Simulation summary

ZrHf2Se4Te2 in Cm, 2D sheet, 1 layer by rev-vdW-DF2 => energy of formation -1.09 eV per atom
Ti2Mo3S10 in Cm, sheet, 1 layer by rev-vdW-DF2 (remark: doubtful: it includes the strain energy of another functional's geometry) => energy of formation -1.10 eV per atom